Calculations on cubic bismuth hafnium oxide Bi12HfO20 in I23, #197 ((001) plane strained biaxially by +2.4%) with DFT-PBEsol yield a harmonic average of the effective mass of holes over crystal directions of 1.042 m0, an elastic strain energy of 6.614 meV atom⁻¹ and a mean in-plane stress (negative in compression) of 2.908 GPa.
With PET-OMAD-S (machine-learned potential), we obtain for AuAg2Sb4 in C2/m a V/N of 23.4 Å³ per atom.
With DFT-PBEsol, we obtain for tetragonal scandium platinum antimonide ScPt5Sb in P4/mmm, #123 (under 3 GPa) a V/N of 16.8 Å³ per atom.
With hybrid DFT (HSE06), we obtain for hexagonal scandium indium sulfide ScInS2 in P63/mmc, #194 ((10-10) biaxial strain, ε_∥ = +1%, ε_⊥ = 0) (remark: doubtful) a conduction-band effective mass of 0.42 m0.